Simulation summary

At the r²SCAN+rVV10 level, the etch step (*O)3SiCl + HCl(g) + H2O(g) → (*O)2SiCl2 + *OH + H2O(g) (HCl breaking the Si-O back bond, with H2O as the proton's relay) on amorphous SiO2 with 4.1 OH per nm² (at the Si that starts bonded to O at 1.60, O at 1.62, O at 1.64 and Cl at 2.04 Å, whose 1.64 Å bond breaks, 1.45 nm² cell) (remark: one patch of a glass that a learned potential made; one site of one small amorphous model; the reference surface relaxed to a lower form; the surface is metastable, as it has a lower form) shows a zero-point energy correction to the barrier relative to the adsorbed reactant of 0.01 eV, a zero-point vibrational energy (ZPVE) contribution to the transition state energy relative to isolated reactants of 0.15 eV, a ZPE correction to the coadsorption energy of both molecules before reaction of 0.14 eV and a vibrational zero-point energy of the separated products relative to that of the separated reactants of 0.09 eV. At the r²SCAN+rVV10 level, the etch step (*Si)2(*SiH)Si(OH) + H2O(g) → (*Si)(*SiH)Si(OH)2 + *SiH (H2O breaking the Si-Si back bond) on H-terminated Si(100)-(2×1) (one H per dimer atom) (supercell cross-section 1.18 nm²) shows a zero-point energy correction to the barrier relative to the adsorbed reactant of -0.06 eV, a zero-point vibrational energy (ZPVE) contribution to the transition state energy relative to isolated reactants of 0.02 eV, a zero-point energy correction to the adsorption energy prior to reaction of 0.08 eV and a change in zero-point energy from the separated reactants to the product of 0.02 eV. At the r²SCAN+rVV10 level, the reaction SiCl2(g) + H* → SiHCl2* (insertion in a surface bond) at a surface Si atom on H-saturated 4H-SiC(11$\bar{2}$0) (periodic surface cell, 1.07 nm²) shows a ZPE correction to the activation barrier, relative to the adsorbed state of 0.00 eV, a zero-point vibrational energy (ZPVE) correction to the TS energy, relative to the separated reactants of 0.00 eV, a ZPE correction to the adsorption energy of the unreacted adsorbed state of 0.00 eV and a zero-point vibrational energy (ZPVE) correction to the reaction energy of the product relative to the separated reactants of 0.05 eV. At the r²SCAN+rVV10 level, the reaction Ge-H* + HfCl4 → Ge-HfCl3* + HCl (ligand exchange on a hydrogen-ended surface) on Ge(111), with one H on each top Ge atom (1.25 nm² cell) shows a ZPE correction to the activation barrier, relative to the adsorbed state of -0.06 eV, a zero-point vibrational energy (ZPVE) correction to the TS energy, relative to the separated reactants of -0.05 eV, a ZPE correction to the adsorption energy of the unreacted adsorbed state of 0.00 eV and a zero-point vibrational contribution to the energy of reaction, from isolated reactants to isolated products of -0.03 eV. At the r²SCAN+rVV10 level, the reaction GeH4(g) + Cl* → H* + GeH3Cl(g) (exchange with a surface group; the two bonds swap partners) at a surface Ge atom next to Si on chlorine-terminated Si(001)-2×1 surface (periodic surface cell, 2.36 nm²) shows a ZPE correction to the activation barrier, relative to the adsorbed state of -0.01 eV, a zero-point vibrational energy (ZPVE) correction to the TS energy, relative to the separated reactants of 0.01 eV, a ZPE correction to the adsorption energy of the unreacted adsorbed state of 0.02 eV and a zero-point vibrational contribution to the energy of reaction, from isolated reactants to isolated products of 0.03 eV. At the r²SCAN+rVV10 level, the reaction N-H* + Si2Cl6 → N-SiCl3* + SiHCl3 (first ligand exchange; SiCl3 = trichlorosilyl) on β-Si3N4(0001) with 6.0 NH2 and 6.0 NH per nm² (1.50 nm² cell) (remark: other bonds change too) shows a ZPE correction to the activation barrier, relative to the adsorbed state of -0.17 eV and a ZPE correction to the adsorption energy of the unreacted adsorbed state of 0.05 eV. According to r²SCAN+rVV10, the reaction H* + H* → H2(g) (recombinative desorption) at the two atoms of one dimer (Si-H and Si-H) on otherwise uncovered Si(001)-2×1 surface, one Ga atom buried just below the reacting site (periodic surface cell, 2.36 nm²) has a ZPE correction to E$_a$ of -0.10 eV and a change in zero-point energy on reaction to the separated products of -0.16 eV.